compound & theory & C-I bond length to the leaving ligand in the reactant [Å] & total WMBO to the leaving ligand & relaxed stretching force constant of the bond being broken [N/m] & Bader charge of the leaving ligand in the reactant [e] & D$_{e}$ to unrelaxed fragments [kJ mol⁻¹] \\
\hline
gas-phase reaction CI2 → CI + I & PBE0-D3(BJ) & 2.073 & 1.37 & 206 & 0.18 & 243 \\